Computed values

Ag2HgGeSe2S2 [No. 5]; DFT (r2SCAN); D_calc: 5.99 g/cc; signed distance to the hull of all other phases (positive above): 12 meV atom⁻¹; atomisation energy per atom: 2.90 eV/atom
ScMnPt2 [No. 123]; DFT (r2SCAN); net spin moment: 0.00 μB per atom
LiPuGa4 [No. 187]; r2SCAN+rVV10 (remark: the magnetic order is undecided); net spin moment: 0.87 μB per atom
Cu48AlSn15 [Fmm2]; DFT (r2SCAN); net spin moment: 0.00 μB per atom
Sc12Ni5Al(100) surface [No. 71], treated as non-magnetic; DFT (r2SCAN); work function Φ: 2.94 eV
Mn2Ga2Ge(010) surface [No. 12]; DFT (r2SCAN); surface formation energy: 0.96 J m-2
BiCdS2Cl [Pnma]; hybrid DFT (HSE06); calculated lowest direct bandgap: 2.78 eV; calculated E_gap with SO coupling: 2.25 eV
spinel ZnIn2O4 [Fd-3m]; DFT (r2SCAN); volume: 12.7 A^3/atom
BN [P63/mmc]; r2SCAN+rVV10; net spin moment: 0.00 μB per atom
ScZr4N4(310) surface [No. 87]; the study of adsorption in HSE06 (starting from r2SCAN's structures); hydrogen adsorption energy calculated with the HSE06 hybrid functional: -0.62 eV
Ca3Ga2O6 [No. 7]; hybrid DFT (HSE06); calculated lowest direct bandgap: 4.89 eV; D_calc: 3.63 g/cc; signed distance to the hull of all other phases (positive above): 57 meV atom⁻¹
Mo3Mn3B8 [No. 25]; DFT (r2SCAN); modulus of elasticity in shear: 160 GPa; elastic modulus (E): 390 GPa
Fe6Co [R-3m]; r2SCAN+rVV10 (remark: 27% if the elements aren't told apart); percentage of total facet area from the dominant form in the equilibrium morphology: 15 %
HfMnSi [No. 62]; DFT (r2SCAN); D_calc: 9.26 g/cc; signed distance to the hull of all other phases (positive above): -89 meV atom⁻¹; atomisation energy per atom: 5.48 eV/atom; D(E_F): 0.24 per eV per atom
Ca2ScO3 [No. 71], interstitial Al atom (Al_i); DFT (r2SCAN) (remark: with the framework broken); interstitial aluminum binding energy: -5.72 eV
AlSiSe3 [No. 162]; DFT (r2SCAN); net spin moment: 0.00 μB per atom
Ca2Ir2Ga [Immm]; DFT (r2SCAN); modulus of elasticity in shear: 43 GPa; elastic modulus (E): 113 GPa
SrCa2Ti2O7 [No. 139]; hybrid DFT (HSE06); calculated lowest direct bandgap: 3.80 eV; D_calc: 4.28 g/cc; signed distance to the hull of all other phases (positive above): 35 meV atom⁻¹
γ-TeO2 [P212121]; derived from the study of a defect (r2SCAN, against HSE06's band edges), and from the study of self-trapping (r2SCAN, with the carrier's self-interaction removed); hole-to-proton replacement energy: -1.34 eV
YPt2Zn3(20-21) surface [No. 191]; DFT (r2SCAN); surface formation energy: 1.45 J m-2
Li2Y2B2TeO10 [P21/c]; G0W0 with spin-orbit coupling; calculated band gap E_g: 6.38 eV
RbCu2I3 [No. 62]; DFT (r2SCAN); B_0: 14 GPa
SrCu4P3 [No. 123]; r2SCAN+rVV10; volume: 15.1 A^3/atom
SrZn4O5 [P3m1]; DD-RSH-CAM with spin-orbit coupling; calculated smallest vertical gap relative to the band gap E_g, both from DD-RSH-CAM: 0.00 eV